compound & system & theory & remark & conduction band energy at the L point with respect to the CBM in the pristine host [eV] & change in L-valley energy upon doping, measured from the conduction band edge [eV] & energy of the Δ valley (0.81 of the way from Γ to X) above the conduction band minimum in the undoped host [eV] & doped-minus-undoped energy of the conduction valley at fraction 0.81 along Γ–X, each referenced to its own band edge [eV] \\
\hline
GaSb (F-43m) with a substitutional tin concentration of 1.1×10²¹ cm⁻³ (6.25% of the gallium sublattice) & periodic dopant array, charge state q = 0, cell fixed to the undoped r2SCAN+rVV10 lattice, no SOC & HSE06 on r2SCAN geometries & not checked against measurements & 0.178 & -0.001 & 0.527 & -0.054 \\